Within rev-vdW-DF2, acetone adsorbed on bare TiN(100) (coverage 0.86 per nm², intact) is found to have a shortest bond from adsorbate O to surface Ti of 1.83 Å.